{"compound": "6-cation-layer unsupported (001) slab of anatase TiO2 (space group I41/amd)", "system": "2×2 cell, with 8 H2O taken up on each face per 57 Å² cell", "method": "one-shot HSE06 on r²SCAN+rVV10 orbitals and geometries", "remark": "not checked against measurements; these methods wrongly put other TiO2 phases below rutile", "E − E(bulk P42/mnm rutile + free H2O) at 0 K [meV per cation]": -257.5, "E_bulk(parent crystal) − E_bulk(rutile, P42/mnm) [meV per cation]": -90.5}
{"compound": "free-standing rutile (P42/mnm) GeO2(110) slab with 4 cation layers", "system": "2×1 cell, with 5 H2O taken up on each face per 36 Å² cell", "method": "PBEsol on r²SCAN+rVV10 geometries", "remark": "not checked against measurements", "E − E(bulk P42/mnm rutile + free H2O) at 0 K [meV per cation]": -313.1}